| Compound | Case | Theory | Remark | Passivation reaction energy (negative if exothermic) exchanging atoms with graphite and H2 molecules (Fermi level at mid-gap of Si) [eV] | Passivation energy with CH4, releasing 1/2 H2 (negative if exothermic, Fermi level at Si midgap) [eV] |
|---|---|---|---|---|---|
| O dangling bond (backed by one Si) with added CH3 near the interface of SiO2 on Si(001) | within non-crystalline SiO2, 4.0 Å from interface no. 1 | HSE06 | one site in one model; the site was built around H, so may be tight; a lower structure may be missing; not checked against measurements | -1.44 | -0.07 |
| a Si dangling bond (backed by two Si and one O) with added CH3 near the interface of HfO2/SiO2 on Si(001) | 0.6 Å into the Si from interface 1, the upper (001) face of Si against SiO2 | r²SCAN | one site in one model; the site was built around H, so may be tight; a lower structure may be missing; not checked against measurements | -1.66 | -0.42 |